A neutral vacancy on the Si sublattice (site 2 of 2) in MoSi3C4 (No. 25) (supercell of 32 atoms) was studied in PBEsol, where its DOS near E_F (about ±0.4 eV) equals 0.379 states/eV per atom.
A neutral native Sn interstitial in HfSn3S6Se2 (No. 156) (supercell of 36 atoms) was studied in r²SCAN+D3(BJ) (remark: doubtful: the moment doesn't fit the electron count, so bands are partly filled on this k-mesh), where its total magnetic moment per cell equals 0.625 Bohr magnetons and its max. atomic spin moment m_s equals 0.035 Bohr magnetons.
Within LDA, Cs2TaBr6 (No. 225) is found to have a DOS near E_F (about ±0.4 eV) of 0.778 states/eV per atom.
Within r2SCAN, a (1 0 0) slab of RhPt2B (No. 59) (thickness t = 6.9 Å) is found to have a WF of 4.9 eV.
Within r²SCAN+D4, a Se-on-Br substitution (6-fold site) in CsLi2BaBr5 (No. 123) (substitution level 1/20) is found to have a total magnetic moment per cell of 1 Bohr magnetons and a max. atomic spin moment m_s of 0.564 Bohr magnetons.
Within r²SCAN+D4, the (010) surface of CdHg4SSe4 (Imm2) (8.6 Å film) is found to have an E_vac − E_CBM of 4.7 eV.
Within PET-OMat-S+D3(BJ) (machine-learned potential), Mg6SeSTe4 (No. 8) is found to have an isotropic aggregate V_S of 1.878 km/s and a Debye temperature from elastic wave velocities of 203.4 K.
Within PBEsol, a sheet of ZrMoSe4 is found to have an ionisation energy of 5.8 eV.
Rb2NaLiTe2 (No. 115) was studied in PBEsol, where its computed band-gap energy equals 2.1 eV.
Within LDA, a (1 0 0) slab of MgZnO2 (No. 59) (thickness t = 9.0 Å) (remark: doubtful: it includes the strain energy of another functional's geometry) is found to have a surface formation energy of 2.4 J m⁻².
Within r2SCAN, a neutral Te-on-S antisite (site 3 of 3) in a sheet of Hf2S3Te (36-atom cell) is found to have a computed maximum bandgap in the neighbourhood of the Fermi energy of 0.227 eV and a computed gap between the highest occupied and lowest unoccupied levels of 0.227 eV.
Within PBEsol, neutral N at an interstitial site in La3ScSn12 (No. 123) (vs. pure elements, 32 atoms/cell) is found to have an energy of formation of 0.2 eV.
A Ti-on-Sc substitution (14-fold site) in Sc3CoCu2 (No. 123) (substitution level 1/12) was studied in PBEsol, where its unit-cell parameter a equals 3.128 Å, its c equals 9.607 Å, its average distance from the dopant site to its 14 nearest neighbors equals 2.827 Å and its change in average atomic volume equals -1.283 %.
Within r2SCAN, an Ag-on-Cd substitution in CdCrF6 (No. 148) (substitution level 1/4) is found to have a total magnetic moment per cell of 7 Bohr magnetons and a max. atomic spin moment m_s of 1.722 Bohr magnetons.
Ti3WRu2 (No. 123) was studied in PET-OMAD-S (machine-learned potential), where its lowest optical-branch frequency at the BZ center (negative for an imaginary mode) equals 96.16 cm-1.
In substituting for Al (next to 2 P and 2 Sb) in Ga4Al2P3Sb3 (Cm) (1 in 6) was studied in PET-OMAD-S (machine-learned potential), where its substitution energy equals 0.3 eV.
RbKNaReO4 (No. 82) was studied in HSE06, where its computed band-gap energy equals 3.1 eV.
Within EAM (force field), Co2Pt3Cu7 (No. 65) is found to have a mean atomic volume of 12 Å^3/atom.
A Pd-on-Zn substitution in stannite CZTS (substitution level 1/4) was studied in PBEsol, where its substitution energy equals 1.5 eV.
lithium superoxide (LiO2) (No. 205) was studied in HISS, where its DOS near E_F (about ±0.4 eV) equals 0.945 states/eV per atom.
A (101) thin film of Zr2Ge (thickness ≈ 10 Å, Si substituted for the outermost Ge) was studied in HSE12s, where its computed band-gap energy equals 0.0 eV.
Within MGGAC, a Mg-on-Ga substitution in GaAl5As2Sb4 (No. 156) (substitution level 1/4) (remark: doubtful: the moment doesn't fit the electron count, so bands are partly filled on this k-mesh) is found to have a computed maximum bandgap in the neighbourhood of the Fermi energy of 1.021 eV and a computed gap between the highest occupied and lowest unoccupied levels of 0.000 eV.
A neutral Fe-on-Co antisite in Fe4CoAl2 (No. 166) (vs. pure elements, 28 atoms/cell) was studied in HSE06 (remark: doubtful: it includes the strain energy of another functional's geometry), where its energy of formation equals 0.5 eV.
Ca3Pt2In3 (No. 189) was studied in PET-OMat-S (machine-learned potential), where its mean atomic volume equals 25 Å^3/atom.